DFT results

HgZnS2 (Pmc21) / vdW-DF-C09 / lowest optical phonon at the zone centre (negative if imaginary) 22.21 cm⁻¹
Co3Ag (P-6m2, #187) / DFT (PBEsol) / lowest optical phonon at the zone centre (negative if imaginary) 68.54 cm⁻¹
Ba6IrPt (R-3, #148) / PET-OMat-S (machine-learned potential) / lowest optical phonon at the zone centre (negative if imaginary) 39.47 cm⁻¹
Mg3Y2 (P4/mmm, #123) / MEAM (force field) / lowest optical phonon at the zone centre (negative if imaginary) 50.92 cm⁻¹